Calculations on Mg2Hg2SSe3 in #160 with HSE yield a formation energy of -0.85 eV per atom.
Calculations on MnFe3Pt in I4mm with r²SCAN yield a formation energy of -0.18 eV per atom.
Calculations on the titanium nickel silicide TiNi6Si in #123 with WC yield a formation energy of -0.52 eV per atom.
With SCAN+rVV10, we obtain for VGe2 (vanadium digermanide) in #139 a formation energy of -0.22 eV per atom.